Formula, Case, Functional, Remark, Reaction energy at infinite separation of the adsorbed species [eV]
reaction C2H5* → C2H4* + H* on Al-terminated Al3Ta(110) precovered with 4.3 C2H5 per nm², slab area 1.4 × 10⁻¹⁴ cm² per cell, r2SCAN+rVV10//rev-vdW-DF2, not checked against measurements, 0.39